DFT results

compound & symmetry & theory & remark & result \\
\hline
Ca$_2$TiIr$_3$Ge$_4$ & P$\bar{4}$m2, no. 115 & DFT (r2SCAN) & metallic, and in good metals electrons carry most of the heat & Pugh ratio (K/G) 4.07; longitudinal sound velocity 4.33 km s⁻¹; transverse sound velocity 1.86 km s⁻¹; mean sound speed 2.10 km s⁻¹; Debye temperature T$_D$ 237 K; minimum lattice thermal conductivity 0.64 W m⁻¹ K⁻¹ \\
MoRh4Zn3 & P4/mmm & DFT (r2SCAN) & - & C$_{abs}$/V of a small sphere in water (400–700 nm) 7.9 μm²/μm³; C$_{abs}$/V of a small sphere in water (700–1350 nm) 3.3 μm²/μm³ \\
AsN$_2$Se$_2$ & C2/m, no. 12 & r²SCAN+rVV10 & - & volume 22 Å³/atom \\
manganese gallium oxide & I$\bar{4}$, no. 82 & r²SCAN+U & - & dE_g/dP 0.1 meV/GPa; calculated slope of E$_g$ versus the natural logarithm of volume -0.01 eV; calculated dE_g^dir/d ln V -0.01 eV; relative change in magnetic moment per unit volumetric strain, (dM/M)/(dV/V) 0.02; bulk modulus of elasticity 92.8 GPa \\
Sr$_4$CaFe$_2$O$_6$S$_2$ & P$\bar{4}$m2, no. 115 & hybrid DFT (HSE06) & - & calculated energy band gap 3.7 eV \\
Ba$_2$ScO$_3$Br & P4/nmm, no. 129 & DFT (r2SCAN) & - & electron effective mass in the ab plane 0.56 m₀; electron effective mass along [001] 3.4 m₀ \\
TiNi$_2$Cu$_2$ & Immm, no. 71 & DFT (r2SCAN) & - & 11 component of the elastic stiffness tensor in Voigt notation 194 GPa; 12 component of the elastic stiffness tensor in Voigt notation 194 GPa; 13 component of the elastic stiffness tensor in Voigt notation 132 GPa; 22 component of the elastic stiffness tensor in Voigt notation 199 GPa; 23 component of the elastic stiffness tensor in Voigt notation 142 GPa; 33 component of the elastic stiffness tensor in Voigt notation 269 GPa \\
Sr$_3$NiGa$_3$ & C2/m, no. 12 & DFT (r2SCAN) & - & shear modulus of elasticity 15.8 GPa; modulus of elasticity 41.4 GPa; Poisson's ratio 0.31; crystallographic density D$_x$ 4.71 g cm⁻³; bulk modulus of elasticity 35.0 GPa; A^U 1.1 \\
C$_{14}$H$_{15}$ClN$_4$O & P$\bar{1}$, no. 2 & r²SCAN+rVV10 & - & volume 10 Å³/atom \\
Mn5V2O8(OH)4 & C2/m & r²SCAN+U & - & CBM effective mass 18.00 m₀ \\
Mg$_2$GaAs & R$\bar{3}$m, no. 166 & DFT (r2SCAN) & - & 4p orbital population per As atom (occupied states) 5.0; DOS-weighted average of E − E$_F$ over occupied As 4p states -3.47 eV \\
Ba$_6$IrO$_2$ & C2/m, no. 12 & r²SCAN+rVV10 & - & bulk modulus K 11 GPa \\
C$_8$H$_{18}$N$_2$O$_4$ & C2/m, no. 12 & r²SCAN+rVV10 & - & V$_{zz}$ at the N nucleus -3.80 ×10²¹ V/m²; electric field gradient asymmetry η at the nitrogen nucleus 0.88; unsigned quadrupole coupling constant (QCC) of N 1.88 MHz; highest ν$_{NQR}$(N) 1.82 MHz \\
Cd(H2PO3)2·H2O & P-1 & r²SCAN+rVV10 & - & V$_{zz}$ at the Cd nucleus 4.22 ×10²¹ V/m²; electric field gradient asymmetry η at the cadmium nucleus 0.13 \\
La$_3$Ag$_2$Ga & P$\bar{3}$m1, no. 164 & DFT (r2SCAN) & - & d$_{NN}$(La–Ga) 3.26 Å; d$_{NN}$(La–Ag) 3.27 Å \\
titanite-type NaFe(AsO$_4$)F & - & r²SCAN+U shifted to the HSE06 gap & - & energy at which direct absorption first reaches 1 per micrometre 3.99 eV; calculated absorption onset relative to the band gap 0.16 eV; energy at which direct absorption first reaches 10 per micrometre 4.52 eV; optical absorption coefficient for vertical transitions at a wavelength of 589 nm 0.00 per μm; ideal solar cell efficiency for a 0.5 μm thick absorber with direct absorption only 0.0 % \\
MgTa$_3$B$_8$ & P6/mmm, no. 191 & DFT (r2SCAN) & - & electronic density of states at the Fermi level N(E$_F$) 0.24 per eV per atom \\
Ru$_2$CuZn & P4mm, no. 99 & DFT (r2SCAN) & - & d$_{NN}$(Cu–Zn) 2.51 Å; Ru–Ru nearest-neighbor distance 2.55 Å \\
stannic fluoride & P2$_1$/c, no. 14 & r²SCAN+rVV10 & - & 5s orbital population per Sn atom (occupied states) 0.5; occupied Sn 5s band center relative to the valence band maximum -5.88 eV; 5p orbital population per Sn atom (occupied states) 0.7; occupied Sn 5p band center relative to the valence band maximum -3.55 eV; 2p orbital population per F atom (occupied states) 5.6; occupied F 2p band center relative to the valence band maximum -1.82 eV \\
La$_2$MgNi$_3$Sb$_4$ & P$\bar{4}$m2, no. 115 & DFT (r2SCAN) & - & Bader partial charge averaged over La sites 1.52 e; Bader partial charge averaged over Mg sites 1.57 e; Bader partial charge averaged over Ni sites -0.42 e; Bader partial charge averaged over Sb sites -0.83 e \\
ScPd$_3$Sn$_2$ & Cmmm, no. 65 & DFT (r2SCAN) & - & unscreened Drude plasma frequency ħω_p 4.33 eV; lowest of the three principal unscreened plasma energies 3.36 eV; lowest-energy plasmon 12.82 eV; −ε$_1$/ε$_2$ at 633 nm 0.23; solar-weighted absorptance of an optically thick sample 38 %; visible light transmittance of a 10 nm film 30 % \\
NiRhGe$_2$ & Pmn2$_1$, no. 31 & DFT (r2SCAN) & - & PDOS(E$_F$) of nickel 3d orbitals per eV per atom of Ni 0.35; PDOS(E$_F$) of rhodium 4d orbitals per eV per atom of Rh 0.41; PDOS(E$_F$) of germanium 4s orbitals per eV per atom of Ge 0.032; PDOS(E$_F$) of germanium 4p orbitals per eV per atom of Ge 0.17 \\
Sc$_2$GaGe & Amm2, no. 38 & DFT (r2SCAN) & - & 4s orbital population per Ge atom (occupied states) 1.3; DOS-weighted average of E − E$_F$ over occupied Ge 4s states -8.79 eV; 4p orbital population per Ge atom (occupied states) 3.2; DOS-weighted average of E − E$_F$ over occupied Ge 4p states -2.79 eV \\
Ca$_4$Bi$_6$O$_{13}$ & Amm2, no. 38 & r²SCAN shifted to the HSE06 gap & - & RI at 589 nm (along a) 2.43; b-axis refractive index at 589 nm 2.28; refractive index for 589 nm light polarised parallel to the c-axis 2.26 \\